GW (G0W0@r2SCAN) predicts that CuAlTeS (Cc) has a theoretical energy band gap of 2.7 eV.

G0W0@HSE06 predicts that Pb2VO2(SeO3)2Cl (P21) (on the r2SCAN structure) has a theoretical energy band gap of 3.2 eV. Measurements on Pb2VO2(SeO3)2Cl (monoclinic) find a band gap of 2.41 eV.